{"compound": "Cd2STe", "space_group": "Pmn21", "system": "at 2 GPa", "method": "GGA-PBEsol", "remark": "without LO-TO splitting", "ω_max(Γ) [cm^-1]": 284}